Calculated properties

* GeSSe, sheet, two layers, turned 180°, Se over S: HSE03 (remark: doubtful: the step to a band edge, which was taken from another method's bands, may not hold here) EA 5.98 eV
* SnBiSbS4, sheet, two layers, parallel, S over S: PBE (remark: doubtful) EA 5.14 eV
* MoSeTe, atomically thin sheet, bilayer, 180° twist, Te on top of Mo: r2SCAN (remark: doubtful) EA 5.00 eV
* Sb₂SeTe₂, atomically thin sheet: LDA (remark: doubtful) EA 4.37 eV
* CuI, atomically thin sheet, parallel bilayer, I-on-Cu stacking: revPBE+D3(BJ) EA 2.69 eV
* InSe, sheet: HSE06 EA 4.07 eV
* ScBiSe₂Te, atomically thin sheet, double layer, 180° relative rotation, Te over a deeper Se site: MS2 (remark: doubtful) EA 3.88 eV
* GeSe, atomically thin sheet, bilayer, one layer rotated by 180°, Ge at the hollow site: PBE+SOC (remark: doubtful) EA 4.25 eV
* MoSTe, atomically thin sheet, bilayer, 180° twist, S on top of Mo: HSEsol (remark: doubtful) EA 3.27 eV
* SnS₂, atomically thin sheet, bilayer, parallel stacking, S above subsurface S: MS2 EA 5.09 eV
* CdCl2, sheet, two layers, parallel, Cl over Cd: rev-vdW-DF2 EA 4.55 eV
* WS₂, atomically thin sheet: HSE06 EA 3.63 eV
* GaS, atomically thin sheet, bilayer, one layer rotated by 180°, S at the hollow site: rev-vdW-DF2 EA 4.08 eV
* GeSb2Te4, sheet, two layers, turned 180°, Te over Sb: PBE (remark: doubtful) EA 4.17 eV
* Bi₂Se₃, atomically thin sheet, parallel bilayer, Se-on-Se stacking: PBE+D4 EA 5.01 eV
* CoO₂, atomically thin sheet, parallel bilayer, O-on-Co stacking: LDA+U EA 7.68 eV